Formula & Case & Theory & Remark & Total energy referenced to the AbA BcB-stacked structure [meV per unit cell] & Vertical separation between the closest atomic planes of neighboring layers [Å] \\
\hline
AbA AbA-stacked bilayer of MoSSe (Se-Mo-S from the bottom) over MoSSe (S-Mo-Se from the bottom) & under -4% biaxial strain, stacking listed bottom to top, anions in uppercase & LDA & not checked against measurements & 52.97 & 3.828 \\